Computed values

a (11-20)-oriented GaAl2As3 surface in #156 (10.1 Å thin film) was studied in DFT-PBE, where its theoretical bandgap energy equals 0.8 eV. As measured, Te (P3121) has an electron affinity of 4.6 eV. a (0001)-oriented trigonal Te surface in #152 (6.0 Å thin film) was studied in DFT (LDA), where its CBM depth below vacuum equals 5.1 eV.